compound & space group & case & method & remark & result & observed \\
\hline
InCl₂Br & C2/m & [010]–[001] shear strain: +1.5% & rVV10 & - & lowest zone-center optical phonon frequency (negative if imaginary) 52.61 cm-1 & - \\
ordered Zn₀.₅Hg₀.₅Se & P3m1 & - & PBEsol+U+D4 & - & lowest zone-center optical phonon frequency (negative if imaginary) 17.17 cm-1 & - \\
Sc₅C₃N & P6₃mc & [0001]–[11̄00] shear strain: +4.5% & DFT (PBEsol) & doubtful: differences from other cells or methods may come from unequal k-meshes, smearings or other settings & lowest zone-center optical phonon frequency (negative if imaginary) 35.56 cm-1 & - \\
Al₃P₂As & I4̄m2 & - & PET-OMat-S (machine-learned potential) & - & lowest zone-center optical phonon frequency (negative if imaginary) 102.7 cm-1; average lattice thermal conductivity at 300 K 43.40 W m-1 K-1; κ_L perpendicular to c at 300 K 49.42 W m-1 K-1; κ_ph ∥ c at 300 K 31.37 W m-1 K-1; isotopically pure lattice thermal conductivity κ_pure at 300 K, averaged over x, y and z 43.40 W m-1 K-1 & - \\
PtAgCu & I4mm & - & DFT (PBEsol) & - & lowest zone-center optical phonon frequency (negative if imaginary) 107.6 cm-1; ab-plane electron-phonon resistivity at 300 K 2.912 μΩ·cm; phonon-limited electrical resistivity ρ_c at 300 K 3.858 μΩ·cm; EPC constant λ 0.148; mean free path of electrons at 300 K 28.79 nm & - \\
ordered ZnGa₁.₅Al₀.₅O₄ & R3̄m & (0001) biaxial strain, ε = +1.5% & DFT (r2SCAN) & - & lowest zone-center optical phonon frequency (negative if imaginary) 137.5 cm-1; mean high-frequency relative permittivity 3.724; static refractive index n(0) averaged over directions 1.930; signed birefringence (n_ε − n_ω) -0.038 & - \\
lead dioxide & I4/m & - & SevenNet-0+D3(BJ) (machine-learned potential) & - & lowest zone-center optical phonon frequency (negative if imaginary) 43.40 cm-1 & - \\
SrBi₂In₂O₇ & R32 & - & MACE-MPA-0 (machine-learned potential) & - & lowest zone-center optical phonon frequency (negative if imaginary) -114.8 cm-1 & - \\
ordered Mg₀.₅Zn₀.₅S₀.₂₅Te₀.₇₅ & Cm & - & DFT (r2SCAN) & - & lowest zone-center optical phonon frequency (negative if imaginary) 44.52 cm-1; mean high-frequency relative permittivity 5.938; static refractive index n(0) averaged over directions 2.437 & - \\
Sr₂CaSnTe₄ & P2/m & - & DFT (PBEsol) & - & lowest zone-center optical phonon frequency (negative if imaginary) 43.08 cm-1; mean high-frequency relative permittivity 8.665; average lattice thermal conductivity at 300 K 3.750 W m-1 K-1; isotopically pure lattice thermal conductivity κ_pure at 300 K, averaged over x, y and z 3.809 W m-1 K-1; static refractive index n(0) averaged over directions 2.944 & - \\
Ga₂NSb & Pmc2₁ & uniaxially strained by -2.4% along [100] & PET-OMat-S (machine-learned potential) & - & lowest zone-center optical phonon frequency (negative if imaginary) 54.06 cm-1 & - \\
t-zirconia & - & [100]–[001] shear strain: +1.5% & DFT (PBEsol) & - & lowest zone-center optical phonon frequency (negative if imaginary) 118.7 cm-1; average lattice thermal conductivity at 300 K 5.536 W m-1 K-1; κ_L perpendicular to c at 300 K 6.165 W m-1 K-1; κ_ph ∥ c at 300 K 4.276 W m-1 K-1; isotopically pure lattice thermal conductivity κ_pure at 300 K, averaged over x, y and z 5.556 W m-1 K-1 & unstrained ZrO2 (tetragonal (Y-TZP), P42/nmc): thermal conductivity 3 W/(m K) (ceramic, yttria-stabilised); unstrained ZrO2 (tetragonal, P42/nmc): thermal conductivity 2.5 W/(m K) (ceramic, 293 K, Y2O3-stabilised (Y-TZP)) \\
MgRuGa & Pmmm & (100) biaxial strain, ε = +1.6% & MACE-MPA-0 (machine-learned potential) & - & lowest zone-center optical phonon frequency (negative if imaginary) 137.3 cm-1 & - \\
CaMgGa₂Al & I4̄m2 & - & MACE-MPA-0 (machine-learned potential) & - & lowest zone-center optical phonon frequency (negative if imaginary) 84.77 cm-1 & - \\
PdNiCuGa & I4̄m2 & - & MACE-MPA-0 (machine-learned potential) & - & lowest zone-center optical phonon frequency (negative if imaginary) 118.0 cm-1 & - \\
MgNiCuZn & F4̄3m & at 10 gigapascals & DFT-LDA & - & lowest zone-center optical phonon frequency (negative if imaginary) 185.0 cm-1 & - \\
WAl₅ & R32 & - & AM05 & - & lowest zone-center optical phonon frequency (negative if imaginary) 160.9 cm-1 & - \\
L10 iron platinum & P4/mmm & uniaxially strained by +3% along [100] & PET-OMat-S (machine-learned potential) & - & lowest zone-center optical phonon frequency (negative if imaginary) 155.5 cm-1 & - \\
Rb₂LiBi & Cmcm & (001) biaxial strain, ε = +2% & DFT (r2SCAN) & - & lowest zone-center optical phonon frequency (negative if imaginary) 40.49 cm-1 & - \\
Ba₂Zn₂AsSbF₂ & P4mm & -1.5% uniaxial deformation along [100], cell otherwise fixed & PET-MAD-S 1.6 (machine-learned potential) & - & lowest zone-center optical phonon frequency (negative if imaginary) 65.91 cm-1 & - \\
CaZnO₂ & P4/mmm & - & DFT (PBEsol) & - & lowest zone-center optical phonon frequency (negative if imaginary) -305.5 cm-1 & - \\
Mo2Cu3Ni & P-6m2 & - & DFT (PBEsol) & - & lowest zone-center optical phonon frequency (negative if imaginary) 60.10 cm-1 & - \\
γ-gallium selenide & R3m & uniaxially strained by -1% along [11̄00] & SevenNet-l3i5+D3(BJ) (machine-learned potential) & - & lowest zone-center optical phonon frequency (negative if imaginary) 46.15 cm-1 & - \\
K₂PdO₃ & C2/m & - & SevenNet-0 (machine-learned potential) & - & lowest zone-center optical phonon frequency (negative if imaginary) 20.69 cm-1 & - \\
Ta₂NbRh & P4/mmm & - & DFT (PBEsol) & - & lowest zone-center optical phonon frequency (negative if imaginary) 98.74 cm-1 & - \\
AgPS & Pnma & (001) plane strained biaxially by +2.4%, remaining dimensions unchanged & PET-OMAD-S (machine-learned potential) & - & lowest zone-center optical phonon frequency (negative if imaginary) 26.96 cm-1 & - \\
TiPt₂ & Immm & - & HSEsol & - & lowest zone-center optical phonon frequency (negative if imaginary) 95.84 cm-1 & - \\
HgPbSe₂ & Cm & at 4 gigapascals & DFT (r2SCAN) & - & lowest zone-center optical phonon frequency (negative if imaginary) 21.81 cm-1 & - \\
Cd₂AsI & I4̄2d & - & hybrid DFT (HSE06) & - & lowest zone-center optical phonon frequency (negative if imaginary) 27.95 cm-1 & - \\
ordered In₀.₂Al₀.₈Sb₀.₂As₀.₈ & R3m & (112̄0) biaxial strain, ε = -1% & PET-OMAD-S (machine-learned potential) & - & lowest zone-center optical phonon frequency (negative if imaginary) 35.04 cm-1 & - \\
W3VC4 & P-6m2 & - & DFT (PBEsol) & - & lowest zone-center optical phonon frequency (negative if imaginary) 109.9 cm-1; ab-plane electron-phonon resistivity at 300 K 23.17 μΩ·cm; phonon-limited electrical resistivity ρ_c at 300 K 90.83 μΩ·cm; EPC constant λ 0.342; mean free path of electrons at 300 K 7.506 nm & - \\
ordered In₀.₄Ga₀.₆P₀.₈Sb₀.₂ & R3m & - & DFT (r2SCAN) & - & lowest zone-center optical phonon frequency (negative if imaginary) 39.67 cm-1 & - \\